We ran DFT-HSE06 on Mg on Zr's site next to N on O's site in monoclinic ZrO2 (P21/c) (charge 0, spin 1/2, on the O site with 3 Zr at a mean 2.09 Å, about C1 symmetry, nucleus: Zr with 6 O at 2.05 to 2.31 Å and 1 N at 2.26 Å, 2.26 Å from the atom with the most spin) (remark: the isotropic part is numerically unsure by about 3 MHz; the isotropic part lacks core polarization) and found that its isotropic ⁹¹Zr hyperfine coupling a is 14.6 MHz.